First-principles data

GeBiSbS4, two-dimensional (2D) nanosheet by LDA (remark: doubtful) → vacuum work function 6.08 eV
trigonal Si2CGe (space group P3m1, #156), 4 GPa by PBEsol → D(E) averaged from about 0.4 eV below to about 0.4 eV above EF 0.283 states/eV per atom
ZrTiCu2 (space group Cm), -0.5% uniaxial strain along [001] by LDA → D(E) averaged from about 0.4 eV below to about 0.4 eV above EF 1.095 states/eV per atom, largest local spin magnetic moment μ_spin 0.001 μB
orthorhombic TiWO5 (space group Amm2, #38), +1.5% biaxial strain parallel to (100), zero out-of-plane strain by MACE-MPA-0 (machine-learned potential) → E_strain 7.794 meV per atom, average in-plane stress (tensile positive) 5.893 GPa
rhombohedral Hf5C2N3 (space group R-3m, #166), (0001) plane strained biaxially by -4.5% by PBE → a 3.097 angstrom, c-axis length 40.88 angstrom, mass density 14.07 g cm⁻³, average nearest-neighbor distance 2.234 angstrom, shortest N–neighbor distance in the first coordination shell 2.226 angstrom, first-shell N bond distance (max.) 2.280 angstrom
wurtzite ZnS, wurtzite starting geometry by HSEsol → calculated band gap Eg 3.31 eV; vs expt.: band gap 3.91 eV (2H, 2 K, gap at Gamma)
GaAlP2 (space group P-4m2) by MS2 → hole effective mass (harmonic mean over directions) 0.312 m0
Al by RPBE → incompressibility 80 GPa; vs expt.: bulk modulus 70 GPa (approximate)